First-principles data

Formula, System, Method, "Tantalum-chlorine distance in the transition-state geometry, for the bond that forms [angstrom]", "Ta–Cl distance at the saddle point, shorter of two bonds broken by the reaction [angstrom]", "Ta-Cl interatomic distance at the saddle point, longer of two bonds the reaction breaks [angstrom]", Lower limit of the imaginary vibrational frequency at the transition state [cm⁻¹]
Ta(110) with 3.3 Cl/nm² on the terrace, "etch step *TaCl + *Cl → TaCl2(g) (the Ta is an adatom, and takes Cl from the terrace), 1.23 nm² surface cell", r2SCAN+rVV10, 2.96, 3.03, 3.05, 130